Calculated properties

* Ga2SSe (space group P3m1): HSE06@PBE calculated bandgap 2.0 eV
* Br3Cd2Cl3Cs2 (space group P-6m2), +3% biaxial strain in the (10-10) plane, other dimensions held: DFT-PBE calculated bandgap 3.1 eV
* Ca3CdO4 (space group Cmmm), -1.5% uniaxial strain along [100], other dimensions held: GW (G₀W₀@PBEsol) calculated bandgap 4.3 eV
* Ge4Ni3PtRu3 (space group P3m1), -2.25% biaxial strain in the (0001) plane: DFT-PBE calculated bandgap 0.0 eV
* GaN4Sc3 (space group P4/mmm): GW (G₀W₀@PBE) calculated bandgap 1.1 eV
* In2O3 (space group P3121), -1% biaxial strain in the (11-20) plane: PBE0@PBE calculated bandgap 2.2 eV; vs observed: unstrained In2O3 (bixbyite, Ia-3): band gap 2.7 eV (indirect, from optical absorption, approximate)
* SrCu2N2 (space group P2/m), +1.5% biaxial strain in the (010) plane, other dimensions held: DFT-PBE calculated bandgap 0.0 eV
* BiKO2 (space group P63/mmc): DFT (r2SCAN) (remark: doubtful: the gap is so narrow that the bands may be crossed or inverted) calculated bandgap 0.1 eV
* rock-salt SSr (space group Fm-3m), at 4.5 GPa: HSE06@PBE calculated bandgap 3.4 eV; vs observed: SSr (Fm-3m) at ambient pressure: band gap 4.1 eV (298 K)
* TiSiO4 (space group Cmmm), +0.5% biaxial strain in the (001) plane: DFT (r2SCAN) calculated bandgap 1.5 eV
* AsNb4P3 (space group C2), +1.5% biaxial strain in the (001) plane: DFT-PBE calculated bandgap 0.0 eV
* Cs2SiF6 (space group Fm-3m): HSE06@PBE calculated bandgap 9.0 eV